BEEF-vdW predicts that HfTiVSe₆ (#8) (-1.5% [010] uniaxial strain) has a density of states within about 0.2 eV of the Fermi level of 0.477 states/eV per atom, a spin polarisation near the Fermi level of 75.98 %, a largest spin moment on one atom of 1.263 μB, an energy relative to the unstrained cell of 1.653 meV/atom and a uniaxial stress, positive in tension of -1.401 GPa.
HISS predicts that CrV₃P₄ (#6) has a density of states within about 0.2 eV of the Fermi level of 0.364 states/eV per atom.
AM05 predicts that VMoNi₈ (#83) (+1.6% [100] uniaxial strain) has a density of states within about 0.2 eV of the Fermi level of 1.171 states/eV per atom.
DFT-HSE06 predicts that YNi₂B₂ (#70) has a density of states within about 0.2 eV of the Fermi level of 0.367 states/eV per atom.
DFT-r2SCAN gives Co₂Cu₄Al (#12) (-3% biaxial strain parallel to (001)) a density of states within about 0.2 eV of the Fermi level of 0.629 states/eV per atom, a spin polarisation near the Fermi level of -53.07 % and a largest spin moment on one atom of 1.495 μB.
SOGGA predicts that SrCd₅Bi₄ (#164) (-1% [112̄0] uniaxial strain) has a density of states within about 0.2 eV of the Fermi level of 0.270 states/eV per atom.
DFT-PBEsol predicts that NiAl7 (I4/mmm) (remark: doubtful) has a density of states within about 0.2 eV of the Fermi level of 0.323 states/eV per atom.
DFT (LDA) gives Zr2PdSi2 (P4/mbm) (remark: doubtful: the average over energy may be far from the value at the Fermi level itself, and can even change the other way) a density of states within about 0.2 eV of the Fermi level of 0.417 states/eV per atom.
DFT-r2SCAN predicts that La₃RhSe₂ (#139) has a density of states within about 0.2 eV of the Fermi level of 0.722 states/eV per atom.
HISS predicts that CaPt2Au4 (I4/mmm) (+1.2% uniaxial strain along [110]) has a density of states within about 0.2 eV of the Fermi level of 0.290 states/eV per atom.
PBEsol+SOC gives FePtCu₂ (#119) a density of states within about 0.2 eV of the Fermi level of 0.768 states/eV per atom, a largest spin moment on one atom of 2.877 μB and a largest orbital moment on one atom, in size of 0.074 μB.
DFT-PBEsol gives LiGa₆Al (#123) (at 10 GPa) a density of states within about 0.2 eV of the Fermi level of 0.313 states/eV per atom.
DFT-r2SCAN predicts that Pd₂Se (#194) (using the Pd₂Te cell parameters) has a density of states within about 0.2 eV of the Fermi level of 0.693 states/eV per atom.
DFT-PBEsol gives CdO (Fm-3m) (+0.8% biaxial strain in the (001) plane) a density of states within about 0.2 eV of the Fermi level of 0.210 states/eV per atom, a mean Fermi velocity of 2.302 10⁵ m/s, an energy relative to the unstrained cell of 0.957 meV/atom and a mean in-plane stress, positive in tension of 1.564 GPa.
SCAN gives elemental tin (#194) a density of states within about 0.2 eV of the Fermi level of 0.056 states/eV per atom.
optB86b-vdW gives Co3Pt2Ni (P3m1) (on the lattice of Ru3Pt2Ni) a density of states within about 0.2 eV of the Fermi level of 1.181 states/eV per atom, a spin polarisation near the Fermi level of -68.34 % and a largest spin moment on one atom of 1.951 μB.